Computed values

| Formula | Case | Functional | Remark | Base-10 logarithm of the unimolecular rate constant from the adsorbed state in s⁻¹ at 250 °C |
|---|---|---|---|---|
| F-terminated amorphous SiO2 (4.1 F nm⁻²) | reaction MoOCl4 → MoOCl3* + Cl*, 1.45 nm² cell, gas at 10 Pa | transition-state theory on optB88-vdW//r2SCAN+rVV10 | r2SCAN+rVV10 missed its lab check on sticking probabilities; one patch of a glass that a learned potential made; the slab has a lower form; with estimated vibrations | -14.3 |
| amorphous HfO2 surface bearing 6.7 OH groups per nm² | reaction O-H* + HfCp(NMe2)3 → O-Hf(C5H5)(NMe2)2* + HNMe2 (HfCp(NMe2)3 = (cyclopentadienyl)tris(dimethylamido)hafnium) at a full inhibitor layer of 1-octanethiol (bound by OctSH + OH* → C8H17S* + H2O; 4.2 per nm²), 1.19 nm² cell, gas at 10 Pa | transition-state theory on HSE06-D3(BJ)//r2SCAN+rVV10 | not checked against measurements; from a constrained structure, not a true saddle; one patch of a glass that a learned potential made; with estimated vibrations | -111.2 |